Calculated properties

dried amorphous SiO2, with strained, exposed Si and 1.4 free OH per nm², O atom (in C3H9HfO3; bonded to C and Hf; accepting an H bond from O; one of 2 alike) of reacted Hf(OMe)4 (split into C3H9HfO3 (on O and Si) and CH3O (on Si)), coverage 0.69 per nm² by r2SCAN on r2SCAN+rVV10 geometries (remark: one small patch, and a learned potential made the glass; the surface is metastable, as it has a lower form; other products may be lower) => Bader charge of O (ground state) -1.25 e, Bader charge of O (with the core hole, counting its charge) -0.72 e, adsorbate's gain of Bader electrons with the core hole (which overstates the charge transfer) 0.19, range of the initial-state O 1s shifts over the like atoms (highest less lowest) 0.20 eV
monoclinic ZrO2 (No. 14), Mg-H pair (Mg(Zr)–H(i)), net charge -1 e by r2SCAN meta-GGA => Bader charge of O (one atom 1.4 Å from the defect's centre) -1.39 e, Bader charge of O (one atom 1.6 Å from the defect's centre) -1.34 e, Bader charge of O (one atom 2.3 Å from the defect's centre) -1.31 e, Bader charge of O (one atom 2.5 Å from the defect's centre) -1.38 e, Bader charge of O (one atom 2.7 Å from the defect's centre) -1.34 e, Bader charge of O (one atom 2.9 Å from the defect's centre) -1.39 e
bare (110)-oriented molybdenum surface, O atom (bonded to C, and to 2 Mo of the surface) of intact adsorbed butanal, surface concentration Γ = 0.89 nm⁻² by r2SCAN on r2SCAN+rVV10 geometries => Bader charge of O (ground state) -1.13 e, Bader charge of O (with the core hole, counting its charge) -0.74 e, adsorbate's gain of Bader electrons with the core hole (which overstates the charge transfer) 0.65
TaN (No. 187), O at a vacancy trap on the Ta sublattice, O with 2 Ta and 4 N neighbors by r2SCAN meta-GGA => Bader charge of O -1.07 e, Bader volume of O 9.4 Å³
HfZrO4 (Pc), Si on Hf's site next to interstitial H, polar orthorhombic phase, Hf and Zr in alternate (001) planes, charge -1, atom: O with 1 Si at 1.66 Å and 2 Zr at 2.10 to 2.28 Å, 1.7 Å from the defect by r2SCAN meta-GGA => Bader charge of O (ground state) -1.51 e, change in the Bader charge of O (from the perfect crystal) -0.19 e
Ge(100)-(2×1) with two H atoms per dimer, one at each end, O atom (in ClMoO2; bonded to Mo; one of 2 alike) of the adsorbed product of the step Ge-H* + MoO2Cl2 → Ge-MoO2Cl* + HCl, surface concentration Γ = 0.78 nm⁻² by r2SCAN on r2SCAN+rVV10 geometries (remark: the product may have lower forms; less sure, as electrons probably drifted into a level that the hole pulls down) => Bader charge of O (with the core hole, counting its charge) -0.57 e, adsorbate's gain of Bader electrons with the core hole (which overstates the charge transfer) 0.61
amorphous Al2O3 between Mo(110) electrodes with 6.2 more O per nm², O atom (bonded to 1 Al at 1.75 Å and 2 Mo at 2.01 to 2.20 Å; 1.7 Å into the amorphous Al2O3 from the electrode's outer plane) in a stack by r2SCAN meta-GGA (remark: one small model of the interface; the stack has a lower, rebuilt form) => Bader charge of O (ground state) -1.40 e, gain of electrons on the atom with a core hole (in the bands within about 1 eV of the Fermi level) -0.04
hydroxylated α-Al2O3(0001) (15.3 bridging OH/nm²), surface O atom (bonded to H and 2 Al, and to Al of the adsorbate; level with the adsorbate-free surface's top heavy atom; one of 2 alike) beside the adsorbed product of the step O-AlCl2* + H2O → O-AlCl(OH)* + HCl (earlier: AlCl3 monomer binds at O-H and loses Cl as HCl), surface concentration Γ = 0.73 nm⁻² by r2SCAN on r2SCAN+rVV10 geometries (remark: the product may have lower forms) => Bader charge of O (ground state) -1.52 e, Bader charge of O (with the core hole, counting its charge) -0.95 e, range of the initial-state O 1s shifts over the like atoms (highest less lowest) 0.22 eV
c-In2O3, Pb substituting for In (PbIn), charge +1, on the In site with 6 O at 2.13 to 2.23 Å, atom: O with 1 Pb at 2.14 Å and 3 In at 2.21 to 2.26 Å, 2.1 Å from the defect by r2SCAN meta-GGA => Bader charge of O (ground state) -1.22 e, change in the Bader charge of O (from the perfect crystal) 0.07 e
hydroxylated m-HfO2(-111) slab with 2.3 singly coordinated and 2.3 bridge-bonded OH groups per nm² of surface, surface O atom (bonded to 3 Hf, and to Hf of the adsorbate; 1.5 Å below the adsorbate-free surface's top heavy atom) beside the adsorbed product of the step O-H* + O-Hf(NEt2)3* → (O)2Hf(NEt2)2* + HNEt2 (earlier: Hf(NEt2)4 binds at O-H and loses NEt2 as HNEt2), surface concentration Γ = 0.76 nm⁻² by r2SCAN on r2SCAN+rVV10 geometries (remark: the product may have lower forms) => Bader charge of O (ground state) -1.37 e, Bader charge of O (with the core hole, counting its charge) -0.83 e
bare non-crystalline InGaZnO4, O atom (bonded to C, and to Zn of the surface) of intact adsorbed CO2, surface concentration Γ = 0.86 nm⁻² by r2SCAN on r2SCAN+rVV10 geometries (remark: one small patch, and a learned potential made the glass; a bond of the surface opens) => Bader charge of O (ground state) -1.24 e, Bader charge of O (with the core hole, counting its charge) -0.71 e, adsorbate's gain of Bader electrons with the core hole (which overstates the charge transfer) 0.37
wurtzite ZnO (No. 186), F-Mg pair (FO–MgZn), net charge +1 e by r2SCAN meta-GGA => Bader charge of O (mean over 3 atoms 2.4 Å from the defect's centre) -1.36 e, Bader charge of Zn (mean over 2 atoms 2.7 Å from the defect's centre) 1.27 e, Bader charge of Zn (one atom 2.8 Å from the defect's centre) 1.27 e, Bader charge of O (one atom 3.0 Å from the defect's centre) -1.28 e, Bader charge of Zn (one atom 3.4 Å from the defect's centre) 1.28 e, Bader charge of O (mean over 2 atoms 3.4 Å from the defect's centre) -1.27 e
amorphous Si3N4 (NH2: 4.3 nm⁻², NH: 4.3 nm⁻²), O atom (in O2; bonded to O, and to Si of the surface) of reacted O2 (split into O (on N) and O (on Si)), surface concentration Γ = 0.86 nm⁻² by r2SCAN on r2SCAN+rVV10 geometries (remark: one small patch, and a learned potential made the glass; the surface is metastable, as it has a lower form; other products may be lower; less sure, as electrons probably drifted into a level that the hole pulls down) => Bader charge of O (with the core hole, counting its charge) -0.66 e, adsorbate's gain of Bader electrons with the core hole (which overstates the charge transfer) 0.56
tetragonal rutile SnO2, F substituting for O (FO), charge +1, atom: O with 3 Sn at 2.04 to 2.11 Å and 1 F at 2.60 Å, 2.6 Å from the defect by r2SCAN meta-GGA => Bader charge of O (ground state) -1.27 e, change in the Bader charge of O (from the perfect crystal) 0.02 e
beta-Ga2O3 (C2/m), interstitial O, charge 0, on the O site with 3 Ga at 1.84 to 1.94 Å, atom: O with 3 Ga at 1.84 to 1.92 Å, 2.5 Å from the defect by r2SCAN meta-GGA => Bader charge of O (ground state) -1.28 e, change in the Bader charge of O (from the perfect crystal) 0.02 e
Ru(0001)-p(2×2)-O (θ = 1/4, hcp sites), O atom (bonded to C, and to Ru of the surface) of intact adsorbed benzaldehyde, surface concentration Γ = 0.99 nm⁻² by r2SCAN on r2SCAN+rVV10 geometries (remark: a bond of the surface opens) => Bader charge of O (ground state) -1.09 e, Bader charge of O (with the core hole, counting its charge) -0.70 e, adsorbate's gain of Bader electrons with the core hole (which overstates the charge transfer) 0.74